Simulation summary

In2Mg3S6 (space group R3) / MPB, on r2SCAN+rVV10 with the gap of HSE06 / least pitch of two waveguides at 1550 nm: 2142 nm
LiNbO3-type ZnTiO3 (space group R3c) / r2SCAN / energy of formation: -2.63 eV per atom [experimental value: ZnTiO3 (R-3): formation enthalpy = -309.1 kcal/mol (298 K)]